First-principles data

We ran DFT-r2SCAN on La2Rh3Ga2 (Cmcm) and found that its shortest Rh–Rh distance is 2.53 angstrom, its dNN(Rh–Ga) is 2.55 angstrom and its dNN(La–Rh) is 2.87 angstrom.
We ran DFT-r2SCAN on Pd15AuBi4 (P4/mmm) and found that its dNN(Pd–Bi) is 2.78 angstrom, its dNN(Pd–Au) is 2.82 angstrom and its shortest Pd–Pd distance is 2.82 angstrom.
We ran DFT-r2SCAN on Ti7As4 (C2/m) and found that its dNN(Ti–As) is 2.50 angstrom.
We ran DFT-r2SCAN on Ca4Ag3Sn (Pmm2) and found that its shortest Ag–Ag distance is 2.88 angstrom, its dNN(Ag–Sn) is 2.96 angstrom, its dNN(Ca–Ag) is 3.14 angstrom and its dNN(Ca–Sn) is 3.21 angstrom.